r2SCAN run on SrGa2Br6 (R3) finished: bulk modulus = 4 GPa
PBEsol run on Er2PdGa3 (Cm) (remark: 4f moments left out) finished: magnetic moment = 0.00 μB/atom
r2SCAN run on monoclinic Pr2PtZn (P2_1/m) finished: density = 8.86 g/cm³, energy above competing phases = 1 meV/atom, states at Fermi level = 0.74 per eV per atom
r2SCAN run on MgRuSn2 (Cmcm) finished: volume = 19.8 Å³/atom
r²SCAN+D4 run on monoclinic BiSe2 (C2/m) finished: calculated band gap = 0.99 eV
r2SCAN run on SrRh6B4 (P6/mmm) finished: volume = 14.1 Å³/atom
r2SCAN run on orthorhombic GaN2Ti4 (Cmcm), isolated Cr solute atom finished: heat of solution of Cr on Ti's site = 1.02 eV, heat of solution of Cr on Ti's site at saturation = 1.02 eV, change of volume by one atom of Cr on Ti's site = -2.0 Å³
r2SCAN run on rock-salt ZrO (Fm-3m), no spin finished: formation energy = -2.45 eV/atom
r²SCAN+rVV10 run on cubic Ga2OSc6 (Fm-3m) finished: bulk modulus = 88 GPa
r²SCAN+rVV10 run on 6H-BaFeO3 (P6_3/mmc) finished: formation energy = -2.32 eV/atom
r²SCAN+rVV10 run on Mo3S4 (R-3) finished: shear modulus = 31 GPa, Young's modulus = 82 GPa
r²SCAN+rVV10 run on rhombohedral KSe2Yb (R-3m), (10-14) facet finished: work function = 4.90 eV
r2SCAN run on PrMg2Ni7Al2 (R-3m) finished: density = 6.40 g/cm³, energy above competing phases = 77 meV/atom, states at Fermi level = 0.68 per eV per atom
r2SCAN run on monoclinic AlO4Ta (C2/m), (40-1) facet finished: surface energy = 0.97 J/m2
r2SCAN run on Ba2Cu4ThO8 (Cmmm) finished: formation energy = -2.01 eV/atom
HSE06 run on orthorhombic AgBO4Zn2 (Pmn2_1) finished: calculated band gap = 2.40 eV